At the HSE06 level, RbHgBi (P6₃/mmc) shows a ρ of 6.74 g/cm³ and a decomposition energy (negative if stable) of -70 meV/atom.
At the r2SCAN+rVV10 level, Ra2CaI6 (P-62m) shows a calculated bandgap of 2.98 eV.